hydroxylated (-111) surface of monoclinic HfO2 with 2.3 terminal and 2.3 bridging OH groups per nm², N atom (in C12H30N4W; bonded to 2 C and W, and to Hf of the surface; N-C 1.47 to 1.48 Å, N-W 2.17 Å, N-surface Hf 2.47 Å) of reacted W(NtBu)2(NMe2)2 (turned into C12H31N4OW (with OH from the slab, on Hf and O)), at a coverage of 0.57/nm² by r2SCAN ΔSCF on r2SCAN+rVV10 geometries (remark: its lab check passed, but had no case like this; other products may be lower) -> N 1s binding energy (referenced to the vacuum level of the adsorbate-free surface, calibrated to one measured line) 402.98 eV
AlN(10-10) with coadsorbed NH2 and H, one on each first-layer Al and N atom, respectively, N atom (in C4H13N2Si; bonded to 2 C and Si; accepting an H bond from N; one of 2 alike) of the adsorbed product of the step N-H* + SiH(NMe2)3 → N-SiH(NMe2)2* + HNMe2, at a coverage of 1.08/nm² by r2SCAN ΔSCF on r2SCAN+rVV10 geometries (remark: its lab check passed, but had no case like this; the product may have lower forms) -> N 1s binding energy (referenced to the vacuum level of the adsorbate-free surface, calibrated to one measured line) 402.64 eV, N 1s binding energy shift relative to the substrate peak 1.78 eV, N 1s BE shift from the substrate line (initial-state part only) 0.79 eV, ΔBE_final(N 1s) vs. substrate peak 0.99 eV
bare GaN(10-10), surface N atom (bonded to 4 Ga; 0.1 Å below the adsorbate-free surface's top heavy atom) beside reacted NF3 (split into N2 (with N from the slab, on Ga) and 3 × F (on Ga)), coverage 1.01 per nm² by PBEsol ΔSCF on r2SCAN+rVV10 geometries (remark: its lab check passed, but had no case like this; other products may be lower) -> N 1s binding energy (referenced to the vacuum level of the adsorbate-free surface, calibrated to one measured line) 401.76 eV, N 1s binding energy shift relative to the substrate peak -0.32 eV
α-cristobalite SiO2(101) with 4.9 single silanols per nm², N atom (in C8H24N4O3Ta; bonded to 2 C and Ta; accepting an H bond from O; N-C 1.46 Å, N-Ta 1.99 Å) of the adsorbed product of the step O-Ta(NMe2)4* + O3 → O-Ta(NMe2)3(NMeCH2-OOOH)* (earlier: Ta(NMe2)5 binds at O-H and loses NMe2 as HNMe2), coverage 0.61 per nm² by HSE06 ΔSCF on r2SCAN+rVV10 geometries (remark: its lab check passed, but had no case like this; the product may have lower forms) -> N 1s binding energy (referenced to the vacuum level of the adsorbate-free surface, calibrated to one measured line) 404.17 eV
clean (100) surface of TiN, N atom (in H3N2; bonded to 2 H and N, and to Ti of the surface) of the adsorbed product of the step N2H4 → NHNH2* + H* (N2H4 dissociates at a bond to H), at a coverage of 0.86/nm² by r2SCAN ΔSCF on r2SCAN+rVV10 geometries (remark: its lab check passed, but had no case like this; the program warned about the relaxation's electronic state; the product may have lower forms) -> N 1s core-level binding energy relative to EF (calibrated against one experimental peak) 400.81 eV, N 1s binding energy shift relative to the substrate peak 3.59 eV, N 1s BE shift from the substrate line (initial-state part only) 1.76 eV, ΔBE_final(N 1s) vs. substrate peak 1.83 eV